{"compound": "cesium vanadium trioxide", "space_group": "Imma", "method": "r2SCAN meta-GGA", "magnetization M [Bohr magnetons per atom]": 0.0}
{"compound": "BaTa2WSe6", "space_group": "P6322", "method": "HSE06 hybrid DFT", "theoretical smallest valence-to-conduction band separation at the same k-point [eV]": 1.52}